DFT results

The Sr<sub>Hf</sub>-V<sub>O</sub> complex in hafnium dioxide (Pca2<sub>1</sub>) (charge +1, spin 1/2, on the O site with 3 Hf at a mean 2.10 Å, about C1 symmetry, nucleus: O with 3 Hf at 2.10 to 2.19 Å and 1 O at 2.19 Å, 2.19 Å from the atom with the most spin) was studied in HSE (remark: this charge is never the stable one; the electron may be partly the host's own), where its net p spin on the atom (in its PAW sphere) equals 0.382 electrons.